Within r2SCAN meta-GGA, CsGaTeS [C2/m] is found to have a theoretical bandgap energy of 2.17 eV.